Calculated properties

With PBE, we obtain for a neutral N vacancy (site 2 of 4) in Ge3Si3N8 in C2 (28-atom cell) a total magnetization of the cell of 0.999 μB and a maximum local spin moment of 0.236 μB.